| crystal | system | method | remark | mean O 1s core-level binding-energy shift in the initial-state approximation for the 7 sites coordinated by 2 In and 2 Zn, referenced to the mean of all O sites [eV] | mean O 1s core-level binding-energy shift in the initial-state approximation for the 3 sites coordinated by 3 In and 1 Zn, referenced to the mean of all O sites [eV] | mean O 1s core-level binding-energy shift in the initial-state approximation for the 8 sites coordinated by 1 In and 2 Ga, referenced to the mean of all O sites [eV] | initial-state ⟨ΔEB⟩ for O 1s (14 sites coordinated by 1 In, 1 Ga and 1 Zn, relative to ⟨EB⟩ of all O sites) [eV] | initial-state ⟨ΔEB⟩ for O 1s (3 sites coordinated by 1 In, 1 Ga and 2 Zn, relative to ⟨EB⟩ of all O sites) [eV] | mean O 1s core-level binding-energy shift in the initial-state approximation for the 5 sites coordinated by 1 In and 2 Zn, referenced to the mean of all O sites [eV] |
|---|---|---|---|---|---|---|---|---|---|
| a-InGaZnO4 at a low density of 5.24 g/cm³ | 96 O atoms, defect-free, quenched sample 4 | DFT-r2SCAN | not checked against measurements; a learned potential made the glass | 0.15 | 0.03 | 0.18 | -0.02 | 0.10 | -0.50 |